Calculated properties

InGeS (R-3m) by DFT-HSE06 → calculated Eg 1.05 eV
CuPt-ordered InGaAs₂ by DFT-HSE06 → calculated Eg 0.43 eV; vs lab value: Ga0.5In0.5As (alloy): band gap = 0.8 eV (polycrystal, 100 K, direct, n = 5e16 to 2.5e18 cm-3, photoconductivity)
1T'''-MoS2 (P31m) by DFT-HSE06 → calculated Eg 1.29 eV
Si₇AsH₇ (P1) by DFT-HSE06 → calculated Eg 2.68 eV
BaMnSi (P4/nmm) by DFT-HSE06 → calculated Eg 0.00 eV
CsBa₃SnBi (R3m) by DFT-HSE06 → calculated Eg 0.72 eV
MgMoN₂ (P6₃/mmc) by DFT-HSE06 → calculated Eg 1.24 eV
CsNa2HSe2 (I4mm) by DFT-PBE → calculated Eg 2.16 eV
Ba₂LaSbO₆ (R3̄) by DFT-r2SCAN → calculated Eg 4.90 eV
Na4CaP6O18 (C2/c) by DFT-HSE06 → calculated Eg 7.36 eV
CsCl-type CaHg by DFT-r2SCAN → calculated Eg 0.00 eV; vs lab value: band gap = 0 eV (B2 (CsCl type), a metal, no gap)
PbZr(AsO₄)₂ (C2/m) by DFT-HSE06 → calculated Eg 5.00 eV